DFT results

Calculations on Pd5Ga3 in Pbam, #55 (r2SCAN structure, axes c < a < b) with LAK yield a mean Fermi velocity v_F of 5.15 ×10⁵ m/s.
With r²SCAN, we obtain for a Ni interstitial in alpha-beryllium oxide (remark: a lower state may be missing) a Ni local moment for q = +3 (PAW sphere) of 0.83 μ_B, a Ni local moment for q = +2 (PAW sphere) of 1.55 μ_B, a Ni local moment for q = +1 (PAW sphere) of 0.88 μ_B and a Ni local moment for q = -1 (PAW sphere) of 0.05 μ_B.
Calculations on the gas-phase dissociative electron attachment e⁻ + GeMe(OMe)3 → Ge(OMe)3⁻ + CH3 with B2GP-PLYP-D3(BJ)//ωB97X-D3(BJ) (remark: not checked against measurements) yield a thermochemical threshold E_th(0 K) of 0.93 eV.
With PBE0-D3(BJ)//ωB97X-D3(BJ), we obtain for the reaction IrO2Br2(g) + e⁻ → IrO2Br⁺(g) + Br⁻(g) + e⁻ (remark: not checked against measurements) a thermochemical threshold E_th(0 K) of 7.91 eV.
Calculations on monoclinic HfO2, space group P21/c, doped with aluminum (6.25% of cation sites) and containing 1.56% compensating oxygen vacancies (clamped to the polar phase's (111) plane at -1% biaxial strain, in its own lowest orientation, one quasi-random Hf30Al2O63 cell) with r²SCAN (remark: not checked against measurements; the monoclinic phase is strongly distorted) yield a tr(ε^S)/3 (static, relative) of 23.2, an ε_r,⊥ (static, clamped), long axis ~55° and twofold axis ~55° to the film's normal, normal within its acute angle of 21.2, a mean optical dielectric constant of 4.46, a lowest principal clamped static permittivity ε^S of 15.6, an intermediate principal static dielectric constant (strain-clamped) of 23.0 and a maximum principal value of the clamped static dielectric tensor (constant strain) of 31.1.
With one-shot HSE06 on r2SCAN+rVV10 orbitals and geometries, we obtain for a free-standing (001) film of 8 cation layers cut from polar orthorhombic (Pca21) HfO2 (polar axis c, with 2 × (O replaced by 2 F) on each face per 26 Å² cell, faces named by its polarization as cut) (remark: not checked against measurements; the film left that phase as it relaxed, and what it became depends on the search; the k-mesh can miss a band edge) an ionization potential (IP) on the positive-polarization side of 8.50 eV, an ionization energy of the negative polar surface of 8.50 eV, an EA of the positively polarized surface of 2.68 eV, an electron affinity of the negative polar surface of 2.68 eV and a calculated band gap (counting any surface states) of 5.8 eV.
With optB88-vdW//rev-vdW-DF2, we obtain for cyclo[C(CHCH3)CHCH(O)CHCH]_ads → cyclo[C(CCH3)CHCH(O)CHCH]_ads + H_ads at the ruthenium (10-11) surface (remark: the same calculation in rev-vdW-DF2 missed its lab check) a barrier height from the adsorbed reactant to the transition state of 0.45 eV.
Calculations on wurtzite AlN alloyed with Mg and Hf at 16.7% and 16.7% of the cation sites, respectively ((0001) film at -1% biaxial strain, one quasi-random Al32Mg8Hf8N48 cell) with r2SCAN+rVV10 yield an effective coordination number (ECN) of Al of 3.9, an average bond distance of Al to its bonded neighbors of 1.895 Å, an effective coordination number (ECN) of Mg of 3.9, an average bond distance of Mg to its bonded neighbors of 2.050 Å, an effective coordination number (ECN) of Hf of 4.0 and an average bond distance of Hf to its bonded neighbors of 2.034 Å.
With scalar-relativistic r2SCAN, we obtain for a free pair of neutral iron and rhenium atoms (lowest electronic state found) a highest occupied molecular orbital (HOMO) energy at r = 0.7 Å of -4.86 eV, a highest occupied molecular orbital (HOMO) energy at r = 0.8 Å of -4.54 eV, a highest occupied molecular orbital (HOMO) energy at r = 0.9 Å of -4.46 eV, a highest occupied molecular orbital (HOMO) energy at r = 1 Å of -3.66 eV, a highest occupied molecular orbital (HOMO) energy at r = 1.1 Å of -3.70 eV and a highest occupied molecular orbital (HOMO) energy at r = 1.2 Å of -3.76 eV.
With r2SCAN+rVV10, we obtain for the reaction [C4H9O3P]H* + HfCp2Me2 → [C4H9O3P]Hf(C5H5)2Me* + CH4 (HfCp2Me2 = bis(cyclopentadienyl)dimethylhafnium) at a full inhibitor layer of butylphosphonic acid (bound by BuPO3H2 + OH* → PC4H10O3* + H2O; 3.4 per nm²) on amorphous SiO2 with 4.1×10¹⁴ OH/cm² (1.45 nm² cell) (remark: one patch of a glass that a learned potential made; the slab has a lower form) a partial charge of the reacting O atom at the transition state from Bader analysis of -1.48 e, a partial charge of the reacting H atom at the transition state from Bader analysis of 0.52 e, a partial charge of the reacting Hf atom at the transition state from Bader analysis of 2.19 e and a partial charge of the reacting C atom at the transition state from Bader analysis of -0.53 e.
With HSE06 on r2SCAN+rVV10 geometries, we obtain for wurtzite AlN doped with La (25% of all cation sites), with the dopants filling adjacent c-planes in sequence (stress-free, Al36La12N48 cell, uniform polarization reversal through the layered hexagonal structure) (remark: not checked against measurements; the saddle didn't fully converge; the band's highest image may be no saddle) a ferroelectric switching energy barrier of 239.7 meV per formula unit.
Calculations on CH2* dissociation to CH* + H* at the (211) surface of rhodium with r2SCAN+rVV10//rev-vdW-DF2 (remark: the same calculation in rev-vdW-DF2 missed its lab check; the slab's lower magnetic state isn't used) yield a barrier height from the adsorbed reactant to the transition state of 0.18 eV.